DFT results

Formula & Symmetry & System & Functional & Remark & Result \\
\hline
cubic GaAs & F-43m & extrinsic Frank partial, Burgers vector 1/3⟨111⟩, line along ⟨110⟩, fault plane (111), core structure: 5/7 ring, with every atom fourfold, dipole array with cores 20 Å apart & r²SCAN & not checked against measurements; the cell has little or no gap, so it may not be converged & lower end of the bond-angle range at the Ga core 82 deg; widest bond angle at the gallium core 138 deg \\
cubic AlSb & F-43m & perfect dislocation of 60° character, Burgers vector 1/2⟨110⟩, line along ⟨110⟩, glide plane (111), core structure: glide set, with a 5/7 ring and a single period, dipole array with cores 21 Å apart & r²SCAN & not checked against measurements & lower end of the bond-angle range at the Al core 91 deg; widest bond angle at the aluminum core 141 deg; (ΔV/V_bulk)_min of the atomic Voronoi cells at the Al core -6.7 %; max[(V_Voronoi − V_bulk)/V_bulk] over atoms at the Al core 13.6 % \\
cubic AlAs & F-43m & extrinsic Frank partial, Burgers vector 1/3⟨111⟩, line along ⟨110⟩, fault plane (111), lowest core structure found, dipole array with cores 19 Å apart & r²SCAN & not checked against measurements; the cell has little or no gap, so it may not be converged & lower end of the bond-angle range at the As core 75 deg; widest bond angle at the arsenic core 162 deg \\
cubic SiC & F-43m & 30° Shockley partials, Burgers vector 1/6⟨112⟩, line along ⟨110⟩, glide plane (111), core structure: glide set, with its core atoms paired along the line, dipole array with cores 15 Å apart & r²SCAN & not checked against measurements & lower end of the bond-angle range at the C core 89 deg; widest bond angle at the carbon core 128 deg; (ΔV/V_bulk)_min of the atomic Voronoi cells at the C core -6.5 %; max[(V_Voronoi − V_bulk)/V_bulk] over atoms at the C core 10.7 % \\
cubic BAs & F-43m & vacancy Frank partial, Burgers vector 1/3⟨111⟩, line along ⟨110⟩, fault plane (111), core structure: 5/7 ring, with every atom fourfold, dipole array with cores 14 Å apart & r²SCAN & not checked against measurements; the cell has little or no gap, so it may not be converged & lower end of the bond-angle range at the B core 85 deg; widest bond angle at the boron core 139 deg \\
cubic CdTe & F-43m & 90° Lomer dislocation, Burgers vector 1/2⟨110⟩, line along ⟨110⟩, glide plane (001), lowest core structure found, dipole array with cores 23 Å apart & r²SCAN & not checked against measurements; the cell has little or no gap, so it may not be converged; microscopy shows another core structure; the crystal between the cell's cores is strongly sheared & lower end of the bond-angle range at the Te core 89 deg; widest bond angle at the tellurium core 125 deg \\
cubic BP & F-43m & 90° Shockley partials, Burgers vector 1/6⟨112⟩, line along ⟨110⟩, glide plane (111), core structure: glide set, with the double-period reconstruction, dipole array with cores 16 Å apart & r²SCAN & not checked against measurements & lower end of the bond-angle range at the P core 95 deg; widest bond angle at the phosphorus core 133 deg; (ΔV/V_bulk)_min of the atomic Voronoi cells at the P core -6.6 %; max[(V_Voronoi − V_bulk)/V_bulk] over atoms at the P core 10.5 % \\
GaN & P63mc & basal 90° Shockley partial, Burgers vector 1/3⟨1-100⟩, line along ⟨11-20⟩, glide plane (0001), lowest core structure found, dipole array with cores 15 Å apart & r²SCAN & not checked against measurements & lower end of the bond-angle range at the N core 96 deg; widest bond angle at the nitrogen core 127 deg; (ΔV/V_bulk)_min of the atomic Voronoi cells at the N core -6.5 %; max[(V_Voronoi − V_bulk)/V_bulk] over atoms at the N core 10.9 % \\
cubic InAs & F-43m & perfect dislocation of 60° character, Burgers vector 1/2⟨110⟩, line along ⟨110⟩, glide plane (111), core structure: glide set, with a 5/7 ring and a single period, dipole array with cores 21 Å apart & r²SCAN & not checked against measurements; the cell has little or no gap, so it may not be converged & lower end of the bond-angle range at the In core 92 deg; widest bond angle at the indium core 145 deg \\
GaSb & F-43m & 90° Shockley partial, Burgers vector 1/6⟨112⟩, line along ⟨110⟩, glide plane (111), core structure: glide set, with the single-period reconstruction, dipole array with cores 21 Å apart & r²SCAN & not checked against measurements; the cell has little or no gap, so it may not be converged & lower end of the bond-angle range at the Ga core 95 deg; widest bond angle at the gallium core 135 deg \\
hexagonal AlN & P6_3mc & pure edge threading dislocation with b = 1/3⟨11-20⟩, Burgers vector 1/3⟨11-20⟩, line along [0001], glide plane (1-100), core structure: 4 ring, dipole array with cores 18 Å apart & r²SCAN & not checked against measurements; microscopy shows another core structure & lower end of the bond-angle range in the core region 71 deg; maximum bond angle at the dislocation core 149 deg \\
cubic Ge & Fd-3m & 90° Lomer dislocation, Burgers vector 1/2⟨110⟩, line along ⟨110⟩, glide plane (001), core structure: 5/7 ring, dipole array with cores 20 Å apart & r²SCAN & not checked against measurements; the cell has little or no gap, so it may not be converged; the crystal between the cell's cores is strongly sheared & lower end of the bond-angle range in the core region 97 deg; maximum bond angle at the dislocation core 129 deg \\